cubic yttrium(III) oxide, manganese-for-yttrium substitution, charge +1, spin 3/2, on the Y site with 6 O at a mean 2.28 Å, about S6 symmetry, nucleus: Mn with 6 O at 1.99 to 2.00 Å, part of the defect and with the most spin | HSE06 (remark: transition-metal guests' couplings missed their lab check; the orbital term is left out, and may be large) | manganese-55 hyperfine tensor eigenvalue closest to zero: -109 MHz | intermediate-magnitude principal value of the ⁵⁵Mn hyperfine tensor: -130 MHz | ⁵⁵Mn hyperfine matrix eigenvalue with the largest absolute value: -130 MHz | contact hyperfine coupling of manganese-55 arising from core spin polarization: -276 MHz